At the BLYP level, the (100) surface of TiNiGeSi (Pmn21) (5.8 Å film) shows an electronic DOS in a window of about ±0.2 eV centered on the Fermi energy of 0.773 states/eV per atom. At the PBE level, the (111) Ga3Li surface (Pm-3m) (d_slab = 4.6 Å) (remark: doubtful) shows an electronic DOS in a window of about ±0.2 eV centered on the Fermi energy of 0.395 states/eV per atom.